Simulation summary

According to r2SCAN meta-GGA, tetragonal MgAl2SiP4 in I-4, tetragonal has a total magnetic moment per atom of 0.00 μB per atom. At the a sum over the Fermi surface (r2SCAN on LDA's structure, without spin-orbit coupling) level, K2Au3Tl in Pmma shows a ρλ figure of merit along the least favorable axis of 97.2 10⁻¹⁶ Ω m² and a spin polarization of the current (negative for minority spin) of 0.0 %. According to r2SCAN meta-GGA, Y7Pt3 in P63mc has a V/N of 26.9 A^3/atom. At the r2SCAN+rVV10 level, orthorhombic Na2SiP2 in Ibam, orthorhombic shows a frequency of the lowest Γ-point optical mode of 79 cm⁻¹ and a maximum zone-center phonon frequency with LO-TO splitting of 505 cm⁻¹. At the HSE06 hybrid DFT level, monoclinic Ca7Mg5Te4O24 in P2, monoclinic shows a computed smallest direct band-gap energy Eg,dir of 5.07 eV and a computed Eg (with SOC) of 5.07 eV. At the r2SCAN+rVV10 level, trigonal Mg3Bi2 shows a m*_DOS,e of 0.65 m_e, a lightest principal electron mass of 0.15 m_e, a heaviest principal electron mass of 0.20 m_e, an interband spacing to the next-higher band at the electron band edge of 1.35 eV, a hole density-of-states effective mass of 0.51 m_e and a lowest hole effective mass in any crystal direction of 0.08 m_e. At the r2SCAN meta-GGA level, orthorhombic CsLa2CuSe4 in Cmcm, orthorhombic shows a crystal density of 5.40 g cm⁻³, a ΔE vs. competing phases of -20 meV per atom and an atomisation energy per atom of 4.66 eV/atom. According to r2SCAN meta-GGA, tetragonal CuGaGe2P4 in P-42c, tetragonal has an average LTC at 300 K excluding isotope scattering, from r2SCAN Boltzmann transport calculations of 57.42 W/(m K), a four-phonon scattering rate of heat-carrying phonons normalized to their total rate at 300 K (Boltzmann equation, r2SCAN functional) of 10 % and a lattice thermal conductivity enhancement on isotopic purification at 300 K (r2SCAN) of 9.2 %. According to DFT (PBEsol), TiAl3-type TaGa3 has a line resistivity at 8 nm linewidth and 300 K (square cross-section) of 59.6 micro-ohm cm. At the DFT (PBEsol) level, hexagonal Zr2CSb in P63/mmc, hexagonal shows a computed bandgap energy of 0.00 eV. At the r2SCAN meta-GGA level, cubic LiCoAlSi in F-43m, cubic shows a total magnetic moment per atom of 0.00 μB per atom. At the r2SCAN, averaged at 300 K level, CaBi2Sb2O9 in Fmm2 shows an average hole effective mass of 2.64 m_e. At the r2SCAN meta-GGA level, tetragonal Li2TlCu2Te3 in P-4m2, tetragonal shows a V/N of 24.0 A^3/atom. At the r2SCAN+rVV10 level, tetragonal NbZnSb in P4/nmm, tetragonal shows a formation enthalpy of -0.01 eV/atom. According to r2SCAN meta-GGA, monoclinic CuGa2S3Br in Cm, monoclinic has a formation enthalpy of -0.76 eV/atom. According to HSE06 hybrid DFT, hexagonal Sr3AsN in P63/mmc, hexagonal has a computed smallest direct band-gap energy Eg,dir of 1.23 eV, a crystal density of 4.43 g cm⁻³ and a ΔE vs. competing phases of 63 meV per atom.